| Compound | Symmetry | Functional | Result |
|---|---|---|---|
| Hf$_{2}$MoCo$_{6}$Al$_{3}$ | P4/mmm | r²SCAN | electronic density of states near the Fermi level (within about 0.4 eV) 0.333 states/eV per atom; DOS spin polarization near E$_{F}$ 57.68 %; largest on-site spin moment 1.391 Bohr magnetons |
| Sc$_{6}$P$_{4}$SeS | C2 | r²SCAN | electronic density of states near the Fermi level (within about 0.4 eV) 0.301 states/eV per atom |